1. NaNiSe in P4/nmm, no. 129, double counting: fixed, kelvin: 600: PBEsol+DMFT at 600 K with a fixed double counting magnetic ions' share of the states at the poorer edge of the gap by DMFT, taken as 0 if there is no gap or a wide band sets it 67 %
2. Sc4CoC2O in P63/mmc, double counting: fixed, kelvin: 600: PBEsol+DMFT at 600 K with a fixed double counting magnetic ions' share of the states at the poorer edge of the gap by DMFT, taken as 0 if there is no gap or a wide band sets it 0.0 %
3. FeZn3 in Pm-3m, u: 6.4, j: 0.41, double counting: fixed, kelvin: 600: PBEsol+DMFT at 600 K with U = 6.4 eV, J = 0.41 eV and a fixed double counting magnetic ions' share of the states at the poorer edge of the gap by DMFT, taken as 0 if there is no gap or a wide band sets it 0.0 %
4. BaCo2V2O8 in R-3, no. 148, double counting: following, kelvin: 600: PBEsol+DMFT at 600 K magnetic ions' share of the states at the poorer edge of the gap by DMFT, taken as 0 if there is no gap or a wide band sets it 8 %, mean lasting moment of the Co atoms by DMFT 2.8 μB
5. CaNi5 in P6/mmm, no. 191, double counting: fixed, kelvin: 600: PBEsol+DMFT at 600 K with a fixed double counting magnetic ions' share of the states at the poorer edge of the gap by DMFT, taken as 0 if there is no gap or a wide band sets it 0.0 %
6. MnOsIr3 in Cm, no. 8, double counting: fixed, kelvin: 600: PBEsol+DMFT at 600 K with a fixed double counting magnetic ions' share of the states at the poorer edge of the gap by DMFT, taken as 0 if there is no gap or a wide band sets it 0.0 %
7. tetragonal spinel NiCr2O4, double counting: following, kelvin: 600: PBEsol+DMFT at 600 K magnetic ions' share of the states at the poorer edge of the gap by DMFT, taken as 0 if there is no gap or a wide band sets it 54 %
8. VO in Pmmn, no. 59, double counting: following, kelvin: 600: PBEsol+DMFT at 600 K magnetic ions' share of the states at the poorer edge of the gap by DMFT, taken as 0 if there is no gap or a wide band sets it 92 %